Calculated properties

## GeSSe, sheet
SCAN results
calculated direct gap E_g,dir: 0.958 eV

## HfSnTe₂Se₂ (space group C2), -1.5% [100] uniaxial strain
PBE results
calculated direct gap E_g,dir: 0.449 eV